Calculated properties

crystal, symmetry, case, method, E_vac − E_CBM [eV]
In4PAs3, Cm, "(010) surface, 6.4 Å film", DFT-LDA, 4.6
trigonal ordered Mg0.5Hg0.5Te(11-20) surface, P3m1, 6.9 Å film, r²SCAN, 3.7